Computed values

r2SCAN+rVV10 predicts that one Ar atom in amorphous La2Si2O7 (at one cell's bottleneck, in a ring of 3 La, 2 Si and 5 O atoms, centred 1.73 Å from the nearest atom of the undisturbed glass, closest contact Ar to La 2.68 Å, at the transition state) (remark: a learned potential made the glass; bonds of the glass change; one of the path's saddles is unconfirmed, so the barrier may be too low) has a QTAIM charge of Ar of -0.02 e, a maximum displacement d_max of any glass atom of 1.50 Å and an energy cost of deforming the glass of 1.58 eV.